DFT results

Q: What does DFT-HSE06 give for AgHg$_{2}$GaS$_{4}$ (space group I$\bar{4}$2m, no. 121) (temperature: 300)?
A: The HSE06 lattice thermal conductivity κ$_{lat}$ in the c direction at 300 K from the phonon Boltzmann equation is 0.71 W/m-K.

Q: What does r2SCAN+rVV10 give for GeSb$_{2}$Se$_{4}$ (space group R3m, no. 160)?
A: The ρ is 5.77 g cm⁻³, the energy above the lowest-energy combination of other phases is 45 meV atom⁻¹ and the cohesive energy E$_{c}$ is 3.14 eV per atom.